Calculated properties

Crystal  Symmetry  System  Theory  Formation energy from the elements [eV per atom]
Ca1 Se4 Sn3  Pm-3m, cubic  -  r²SCAN+rVV10  -0.91
Hf2 Si3  Pmmn, orthorhombic  -  r2SCAN  -0.68
Cu2HgSn2O4  Pm  -  r²SCAN+rVV10  -1.22
Ir6 Nb1 Ta1  Fm-3m, cubic  -  r2SCAN  -0.71
Mo1 N6 W2  R32, rhombohedral  -  r2SCAN  -0.38
InAlNbSe5  P1  -  r²SCAN+rVV10  -0.86
Ge1 Ta7  F4_132, cubic  no spin  r2SCAN  -0.15
Ge1 O1 Sn1  Ama2, orthorhombic  -  r²SCAN+rVV10  -0.89
La2 O9 Re3  P-3c1, trigonal  -  HSE06  -2.19
La1 Nb1 O1  P4/nmm, tetragonal  -  r2SCAN  -1.89
N1 Ni1 Ti5  Pnma, orthorhombic  -  r2SCAN  -0.69
Ga1 O6 Sb1 Ti1  Fdd2, orthorhombic  -  r²SCAN+rVV10  -2.38
C1 Ca1 Ti1  Cmcm, orthorhombic  -  r2SCAN  -0.60
B1 Be1 Co2  P-6m2, hexagonal  -  r2SCAN  -0.05
O3 Sc1 Sr2  P4/nmm, tetragonal  -  r2SCAN  -3.11
Mo3 N4  P-31m, trigonal  -  r2SCAN  -0.54
Ba2CuInS4  P21  -  r2SCAN  -1.47
Au3 F1 Se1  P-1, triclinic  -  r²SCAN+rVV10  -0.43
CuAu-ordered InGaSb2  -  -  r²SCAN+rVV10  -0.18
Ga2 S4 Zn1  R3m, rhombohedral  -  r2SCAN  -0.74
Ca3CSe  P-3m1  -  r2SCAN  -0.90
Ga1 N2 Sc1  Pna2_1, orthorhombic  -  r2SCAN  -1.23
Pd2SnRuTe6  Pm  -  r²SCAN+rVV10  -0.35
N5 Ta1 W2  Pca2_1, orthorhombic  -  r2SCAN  -0.73
Co6 Si1 W6  R-3m, rhombohedral  -  r2SCAN  -0.06
Ge1 In2 Ni1 O6  Pna2_1, orthorhombic  -  r²SCAN+U  -1.72
BiBr  P-3m1  -  optB86b-vdW  -0.22
Ni2 Si1 Te4  P3m1, trigonal  -  r²SCAN+rVV10  -0.09
As1 Co4 Mn2 Si1  P2_1/m, monoclinic  -  r2SCAN  -0.13
Mn8 Nb3 Sn4 Ta1  Pm-3m, cubic  -  r2SCAN  -0.10
Ag3InHfO5  P4mm  -  r2SCAN  -1.38
Co1 Mg1 O3 Pd1  P2_1/m, monoclinic  -  r²SCAN+U  -1.59